Simulation summary

[PBEsol+DMFT] VTeI (space group #11), nanosheet, 1-layer-thick film: calculated band gap Eg = 0.00 eV
[PBEsol+D3(BJ)] Mg4ZnSSe4 (space group #1): calculated band gap Eg = 2.37 eV
[DFT (r2SCAN)] Ba2MgS2I2 (space group #139): calculated band gap Eg = 2.78 eV
[DFT (PBEsol)] Fe3Pb2Ge (space group #187): calculated band gap Eg = 0.00 eV
[hybrid DFT (HSE06)] Ba3CaMg2(101) surface (space group #123), film 8.2 angstroms in thickness: calculated band gap Eg = 0.00 eV
[GFN1-xTB (tight binding)] ZrSe (space group P63/mmc): calculated band gap Eg = 0.00 eV
[hybrid DFT (HSE06)] Ta3WMn2, (101)-oriented film, around 12 Å thick, {310} surface in the parent cubic setting, substitutional Co on the outermost Mn sites: calculated band gap Eg = 0.00 eV
[HSE12] RuPt5 (space group #123): calculated band gap Eg = 0.00 eV
[AM05] MgTl2SiSe4(100) surface (space group #121), film 11.9 angstroms in thickness: calculated band gap Eg = 0.85 eV
[hybrid DFT (HSE06)] LiLa2TaO6(11-20) surface (space group #148), film 11.3 angstroms in thickness (remark: doubtful: the cells may differ in a second way, such as a distortion that only some of them made, so their differences needn't come from the stated change): calculated band gap Eg = 5.31 eV
[sX-LDA] Sn3Ge2S2Se8 (space group Cm), sheet, 1 layer: calculated band gap Eg = 0.75 eV
[DFT (PBEsol)] Sc2N(11-20) surface (space group #166), film 9.6 angstroms in thickness: calculated band gap Eg = 0.00 eV